[rev-vdW-DF2] MoSSe bilayer at 50% of the way from AbA BcB to AbA CaC stacking, upper layer S-Mo-Se and lower layer Se-Mo-S (bottom to top), anion sites in capitals, lowest plane first, at a biaxial strain of +2% (remark: not checked against measurements; sensitive to the choice of valence shells): energy relative to AbA BcB stacking = 18.87 meV per unit cell, vdW gap d_vdW (atomic plane to atomic plane) = 3.065 Å
[rev-vdW-DF2] a bilayer of H-MoSTe (Te-Mo-S from the bottom) on H-MoSTe (S-Mo-Te from the bottom) midway between AbA BcB and AbA CaC stacking, sites lettered from the bottom, anions in capitals (remark: not checked against measurements; sensitive to the choice of valence shells): energy relative to AbA BcB stacking = 15.08 meV per unit cell, vdW gap d_vdW (atomic plane to atomic plane) = 3.716 Å
[r2SCAN+rVV10] bilayer of H-MoSTe (Te-Mo-S from the bottom) on MoSe2 with its upper layer shifted 5/6 of the cell's long diagonal from AbA AbA stacking, sites lettered from the bottom, anions in capitals, strained to a common lattice, AbA BcB is at 1/3 (remark: not checked against measurements): energy relative to AbA BcB stacking = 37.50 meV per unit cell, vdW gap d_vdW (atomic plane to atomic plane) = 3.799 Å, Δφ (electrostatic potential in vacuum, above minus below) = -1412.5 mV
[r2SCAN+rVV10] parallel bilayer of H-WTe2 with its upper layer shifted 5/12 of the cell's long diagonal from AbA AbA stacking, sites lettered from the bottom, anions in capitals, AbA BcB is at 1/3 (remark: not checked against measurements): energy relative to AbA BcB stacking = 10.24 meV per unit cell, vdW gap d_vdW (atomic plane to atomic plane) = 3.666 Å, Δφ (electrostatic potential in vacuum, above minus below) = -31.8 mV